Computed values

compound; symmetry; observed; theory; remark; result
K2PdTe2; Immm; -; DFT-HSE06; -; energy above competing phases -24 meV/atom
BaAl2Te4; I422; -; r2SCAN+rVV10; -; net moment 0.00 μB/atom
MgBe2S4; Pnnm; -; DFT-r2SCAN; -; net moment 0.00 μB/atom
NaCrTiO4; P21/m; -; r2SCAN+rVV10; -; energy of formation -2.76 eV/atom
Ca3Bi6Te2Cl8; C2/m; -; r2SCAN+rVV10; -; "density 5.31 g/cm³; energy above competing phases 47 meV/atom; cohesive energy 3.48 eV/atom"
Y2Sc6O3; I4/mmm; -; DFT-r2SCAN; -; "density 4.09 g/cm³; energy above competing phases 209 meV/atom; cohesive energy 5.27 eV/atom; states at Fermi level 0.76 per eV per atom"
NaAg2PO4; I-42m; -; DFT-r2SCAN; -; "density 4.97 g/cm³; energy above competing phases 33 meV/atom; cohesive energy 4.28 eV/atom"
MgAlO(OH)3; Pm; -; r2SCAN+rVV10; -; volume 7.2 Å³/atom
Sr2HgP2; I4/mmm; -; r2SCAN+rVV10; -; "density 4.75 g/cm³; energy above competing phases 46 meV/atom; cohesive energy 3.31 eV/atom"
ScTiN2; I41/amd; -; DFT-PBE; -; net moment 0.00 μB/atom
KAt; Pm-3m; -; DFT-r2SCAN; -; computed least direct gap 3.32 eV
La2InGa2; P4/mbm; -; DFT-r2SCAN; -; computed band gap 0.00 eV
CsTlSnTe3; Cmcm; -; r2SCAN+rVV10; -; computed band gap 0.00 eV
K6LaSb3; Cmc21; -; DFT-HSE06; -; computed least direct gap 1.37 eV
CsHg4Cl5; P4/nmm; -; DFT-HSE06; -; computed least direct gap 3.45 eV
Li6LaGe2; P-3m1; -; r2SCAN+rVV10; -; energy of formation -0.40 eV/atom
HoAu3; Pmmn; -; DFT-r2SCAN; 4f moments left out; net moment 0.00 μB/atom
RhPd3Cu4; Im-3m; -; DFT-r2SCAN; -; energy of formation -0.03 eV/atom
MnGaAl; P4/mmm; -; DFT-r2SCAN; -; "density 5.54 g/cm³; cohesive energy 3.37 eV/atom; states at Fermi level 0.392 per eV per atom"
Rb2NiMnBr6; P4/mbm; -; r2SCAN+U+rVV10; -; energy above competing phases 36 meV/atom
Li2Y3Mn2Te8; P-3m1; -; DFT-PBE; -; energy of formation -0.93 eV/atom
ZnNiS2; Pc; -; DFT-r2SCAN; -; "largest atomic moment 1.37 μB; magnetisation 0.00 T; size of the spin polarisation at Fermi level 0.0 %; lead of parallel spins over the best other order -86 meV per magnetic atom"
12R-BaFeO3; R-3m; BaFeO3 (perovskite type): density 6.303 g/cm³ (X-ray cell volume); r2SCAN+U; -; "density 6.12 g/cm³; energy above competing phases 8 meV/atom; states at Fermi level 0.12 per eV per atom"
CsGaO2; Fd-3m; -; DFT-r2SCAN; -; electronic permittivity by r2SCAN 3.22